* Mo₃CrN₄ (P2/m, #10), +1% biaxial strain in the (001) plane: PBE (remark: doubtful) volume per atom 10 Å3/atom